Q: What does r²SCAN+rVV10 give for the reaction B-O + NH3 → B-NH2 + H-O of one molecule with one B-O bond in BPSG with an atomic ratio B:P:Si = 3:2:14 (modeled as Si28B6P4O75) (single typical bond, r = 1.35 Å, nearest neighbors 3 O for the attacked B and 1 B + 1 Si for the leaving O, θ = 149° at that O, molecule alongside but not yet reacted) (remark: the glass is a bond-switching model; other bonds change too)?
A: The distance from the attacked B to the leaving O is 1.36 Å, the distance from the attacked B to the molecule's N is 3.29 Å, the distance from the molecule's N to the transferred H is 1.02 Å and the distance from the leaving O to the transferred H is 3.87 Å.